Calculations on BaFeSbO6 (space group P312) (spins alternating (0001) planes) with HSE yield a maximum site-projected spin moment of 2.866 μB.

With GGA-PBEsol, we obtain for Co4PdPt3 (space group Cm) (+2.25% shear strain between [100] and [010]) a mean NN distance of 2.466 Å, a d_min(Pt–first shell) of 2.575 Å and a distance from Pt to its farthest first-shell neighbor of 2.892 Å.

With GGA-PBEsol, we obtain for WCo2Zn (space group P4/mmm) (-0.8% biaxial strain in the (001) plane) a cell volume per atom of 12 Å³/atom.

Calculations on Mg2Ga2O5 (space group P63/mmc) with HSE (remark: doubtful: it includes the strain energy of another functional's geometry) yield a formation energy from the elements of -2.3 eV/atom.

Calculations on Na4SO5 (space group I4) with GGA-PBEsol yield a total (electronic + ionic) dielectric constant of 7.

Calculations on CaLaCd (space group I4mm) with WC (remark: doubtful: it includes the strain energy of another functional's geometry) yield a formation energy from the elements of -0.2 eV/atom.

Calculations on La2CoAg (space group R3m) with PET-OMat-S (machine-learned potential) (remark: without LO-TO splitting) yield a highest optical phonon frequency at Γ of 138 cm-1.

Calculations on ordered Ba0.25Ca0.75O (space group Pm-3m) with HSE yield a calculated energy band gap of 3.9 eV.

Calculations on ordered Sr0.5Ca0.5CuF4 (space group I422) with SevenNet-0 (machine-learned potential) yield a bulk modulus of 69 GPa.

Calculations on Co3Ni5 (space group Pmm2) with r²SCAN yield a cell volume per atom of 11 Å³/atom.

With MS1, we obtain for BaSrZrS4 (space group P21/m) (remark: doubtful: it includes the strain energy of another functional's geometry) a formation energy from the elements of -2.0 eV/atom.

Calculations on CaHf2Pt3 (space group P4/mmm) with PET-OMat-S (machine-learned potential) yield a formation energy from the elements of -1.0 eV/atom.